Computed values

monoclinic HfO2 [P21/c], Ba on Hf's site next to interstitial Cu, charge 0, spin 1/2, about C1 symmetry, nucleus: O with 1 Cu at 1.93 Å and 3 Hf at 2.11 to 2.22 Å, 1.93 Å from the atom with the most spin
functional: r2SCAN on HSE06 geometries
remark: in a test radical the isotropic part was over 25% off the all-electron value
¹⁷O isotropic hyperfine coupling constant: -43.9 MHz
¹⁷O anisotropic HFCC A_aniso (A∥ = A_iso + 2A_aniso): -18.8 MHz

beta-Ga2O3 [C2/m], Nb on Ga's site, charge +1, spin 1/2, on the Ga site with 6 O at a mean 2.00 Å, about Cs symmetry, nucleus: O with 3 Ga at 1.88 to 2.08 Å and 1 Nb at 2.14 Å, 2.14 Å from the atom with the most spin, mean of 2 alike
functional: DD-PBE0 on HSE06 geometries
¹⁷O isotropic hyperfine coupling constant: 0.20 MHz
¹⁷O anisotropic HFCC A_aniso (A∥ = A_iso + 2A_aniso): -2.51 MHz
e²qQ/h for ¹⁷O: -2.53 MHz
site spin magnetisation (Voronoi-cell integration): 0.033 electrons

monoclinic ZrO2 [P21/c], substitutional Ga impurity at the Zr site, charge +2, spin 3/2, about C1 symmetry, nucleus: O with 3 Zr at 2.18 to 2.24 Å, 2.62 Å from the atom with the most spin
functional: DD-PBE0 on HSE06 geometries
remark: a lower, rearranged state exists
¹⁷O isotropic hyperfine coupling constant: -14.5 MHz
¹⁷O anisotropic HFCC A_aniso (A∥ = A_iso + 2A_aniso): -39.5 MHz
e²qQ/h for ¹⁷O: -13.0 MHz
site spin magnetisation (Voronoi-cell integration): 0.775 electrons

alpha-Al2O3 [R-3c], interstitial Ru, charge +3, spin 1/2, about C1 symmetry, nucleus: O with 4 Al at 1.88 to 2.17 Å and 1 Ru at 2.05 Å, 2.05 Å from the atom with the most spin
functional: DD-PBE0 on HSE06 geometries
¹⁷O isotropic hyperfine coupling constant: -0.55 MHz
¹⁷O anisotropic HFCC A_aniso (A∥ = A_iso + 2A_aniso): -4.59 MHz
e²qQ/h for ¹⁷O: -3.06 MHz
site spin magnetisation (Voronoi-cell integration): 0.028 electrons

rutile SnO2 [P42/mnm], N on O's site next to N on O's site, charge +2, spin 1, about C1 symmetry, nucleus: O with 3 Sn at 2.06 Å, 3.61 Å from the atom with the most spin
functional: DD-PBE0 on HSE06 geometries
¹⁷O isotropic hyperfine coupling constant: -6.46 MHz
¹⁷O anisotropic HFCC A_aniso (A∥ = A_iso + 2A_aniso): -2.47 MHz
e²qQ/h for ¹⁷O: 6.60 MHz
site spin magnetisation (Voronoi-cell integration): 0.031 electrons

ordered Hf0.5Zr0.5O2 [Pc], substitutional Al impurity at the Hf site next to a substitutional W impurity at the Hf site, polar orthorhombic phase, Hf and Zr in alternate (001) planes, charge -1, spin 1, about C1 symmetry, nucleus: O with 1 W at 2.06 Å, 1 Hf at 2.13 Å and 1 Zr at 2.14 Å, 2.06 Å from the atom with the most spin
functional: DD-PBE0 on HSE06 geometries
¹⁷O isotropic hyperfine coupling constant: 2.40 MHz
¹⁷O anisotropic HFCC A_aniso (A∥ = A_iso + 2A_aniso): 2.36 MHz
e²qQ/h for ¹⁷O: 2.65 MHz
site spin magnetisation (Voronoi-cell integration): 0.079 electrons

rutile GeO2 [P42/mnm], As on Ge's site next to N on O's site, charge +1, spin 1/2, about Cs symmetry, nucleus: O with 1 As at 1.86 Å and 2 Ge at 1.93 Å, 2.63 Å from the atom with the most spin, mean of 2 alike
functional: DD-PBE0 on HSE06 geometries
¹⁷O isotropic hyperfine coupling constant: -6.75 MHz
¹⁷O anisotropic HFCC A_aniso (A∥ = A_iso + 2A_aniso): -4.57 MHz
e²qQ/h for ¹⁷O: 8.50 MHz
site spin magnetisation (Voronoi-cell integration): 0.023 electrons

alpha-quartz SiO2 [P3221], substitutional Zr impurity at the Si site next to interstitial Cu, charge +2, spin 1/2, about C1 symmetry, nucleus: O with 2 Si at 1.62 to 1.65 Å, 2.62 Å from the atom with the most spin
functional: DD-PBE0 on HSE06 geometries
¹⁷O isotropic hyperfine coupling constant: -8.09 MHz
¹⁷O anisotropic HFCC A_aniso (A∥ = A_iso + 2A_aniso): -1.87 MHz
e²qQ/h for ¹⁷O: -5.05 MHz
site spin magnetisation (Voronoi-cell integration): 0.008 electrons